First-principles data

1. monoclinic NaSbS$_{2}$, interstitial sulfur: DD-RSH-CAM (remark: further charges may be stable) transition level ε(0/2−) measured from the VBM 1.23 eV, transition level ε(0/2−) measured down from the CBM 0.59 eV
2. ordered HgTe$_{0.8}$S$_{0.2}$ in #160, conduction electrons: r2SCAN+SOC (remark: The undoped crystal's own electrons and holes change the coefficient by 10 μV/K or more up to 10¹⁹ per cm³ at 300 K, up to 10²⁰ at 600 K and up to 10²⁰ at 900 K, and the second set's often at heavier doping and lower temperature too. Those values hang on the gap, and on giving electrons and holes the same relaxation time. r2SCAN usually makes a gap too narrow) thermoelectric power (TEP) at 900 K with doping of 1e+18 per cubic centimetre -5 μV/K